triclinic Ga6N2P2BiSb (P1) / optB88-vdW (remark: doubtful: it includes the strain energy of another functional's geometry) / energy of mixing from Ga3NPSb and Ga3NPBi in the Cm structure 3.942 meV/atom